According to r²SCAN, AgIrF7 [Pnma] has an Ag 4d orbital occupancy per atom of 9.4, a DOS-weighted average of E − E_VBM over occupied Ag 4d states of -2.28 eV, an Ir 5d orbital occupancy per atom of 6.0, a DOS-weighted average of E − E_VBM over occupied Ir 5d states of -4.95 eV, a F 2p orbital occupancy per atom of 5.5 and a DOS-weighted average of E − E_VBM over occupied F 2p states of -4.16 eV.